First-principles data

Ir₂Ni₃Pt₉Ag₂ (I4/mmm) was studied in r2SCAN (remark: doubtful), where its formation energy from the elements equals 0.01 eV atom⁻¹.
potassium hexabromoosmate (110) (C2/m) (film thickness 17.6 Å) was studied in HSE06, where its surface energy per unit area equals 0.05 J m⁻².